Calculations on the reaction Si-Si + CH3OH → Si-OCH3 + H-Si of one molecule with one Si-Si bond in amorphous Si:H at 10 at.% H concentration (cell composition H12Si108) (at one 2.45 Å bond picked for a low transition state, with the attacked Si bonded to 1 H and 3 Si, and the leaving Si to 4 Si at angles of 109°, 119° and 122° to the bond) with r2SCAN+rVV10 (remark: not checked against measurements; a learned potential made the glass; some cells of the glass have a lower form) yield an energy of the molecule beside the bond before it reacts (relative to the free gas and the empty glass) of -0.56 eV.
With r2SCAN meta-GGA, we obtain for a Ga atom (bonded to 4 O; to 5 O without the defect; 3.69 Å from the defect) at an O vacancy with one H 3.9 Å away (charge -1; as H on metal; the missing O was bonded to 2 Ga and 2 Zn; the metals nearest to the vacant site are Ga at 1.4 Å, Ga at 1.7 Å, Ga at 2.1 Å, Ga at 3.0 Å and Ga at 3.6 Å) in gallium zinc oxide (amorphous, 5 Ga per 1 Zn) (remark: not checked against measurements; a learned potential made the glass; metals trap two of the electrons; without the cell's charged background, about 0.2 eV higher per unit of positive charge; with the core hole its sign may differ) an initial-state Ga 1s binding-energy shift (relative to its element's mean in the defect-free film) of 0.42 eV and an initial-state Ga 1s binding-energy shift (relative to the same atom without the defect) of 0.23 eV.
Calculations on Si on Ga's site next to Zn on Ga's site in zinc-blende GaAs (F-43m) (charge 0, atom: Si with 4 As at 2.37 to 2.40 Å, part of the defect) with r2SCAN meta-GGA yield a Bader charge of Si (ground state) of 1.17 e.
With HSE06 on r2SCAN+rVV10 geometries, we obtain for In-doped wurtzite GaN with In on 8.33% of cation sites ((0001) film, -1% biaxial strain, one Ga44In4N48 SQS, lowest-barrier unconstrained switching path found, 48 f.u.) a calculated band gap (at the transition state) of 2.90 eV.
Calculations on the removal of one surface atom as SiF4(g) on mixed Br/F-terminated Si(100)-(2×1), made from the one-Br-per-dimer-atom surface by replacing 6.8 Br per nm² with F (surface unit cell of 1.18 nm²) with HSE06//r2SCAN+rVV10 (remark: not checked against measurements; an upper bound) yield a removal energy (at the easiest site found, with any ligands taken from the surface) of 4.15 eV.
Calculations on calcium and tantalum co-doped HfO2, antipolar orthorhombic phase (Pbca), at 3.12% and 6.25% of cation sites, respectively (fully relaxed, single Hf29Ta2CaO64 SQS) with DFT-LDA (remark: not checked against measurements) yield a shortest edge of the pseudocubic cell of 4.948 Å, a middle edge of the pseudocubic cell of 5.003 Å and a longest edge of the pseudocubic cell of 5.176 Å.
With PBEsol ΔSCF on HSE06 geometries, we obtain for an O atom (bonded to 1 H at 0.97 Å and 2 Si at 1.74 to 1.75 Å; bonded to the added H; 3.3 Å into the amorphous SiO2 from the interface) at interstitial H (charge +1; 3.1 Å into the amorphous SiO2 from the interface) in a stack of nitrided SiO2 on 4H-SiC(11-20) (remark: atoms' shifts narrowly missed their lab check; one small model of the interface) a core-level O 1s binding-energy shift (relative to the mean line inside the amorphous SiO2 without the defect) of 3.82 eV, an initial-state part of the O 1s shift (relative to the mean line inside the amorphous SiO2 without the defect) of 3.62 eV and a final-state (screening) part of the O 1s shift (relative to the mean line inside the amorphous SiO2 without the defect) of 0.20 eV.
Calculations on the reaction C=C + HCl → C(Cl)-CH of one molecule with one C=C bond in hydrogenated amorphous carbon (a-C:H) with 36% H (modelled as C96H54) (at one 1.32 Å bond picked as typical, with the attacked C bonded to 3 C, and the double bond's other C to 1 H and 2 C at angles of 117° and 122° to the bond, in the product) with r2SCAN+rVV10 (remark: the glass is a bond-switching model) yield a distance from the attacked C to the double bond's other C of 1.50 Å, a distance from the attacked C to the molecule's Cl of 1.86 Å, a distance from the molecule's Cl to the transferred H of 2.45 Å and a distance from the double bond's other C to the transferred H of 1.07 Å.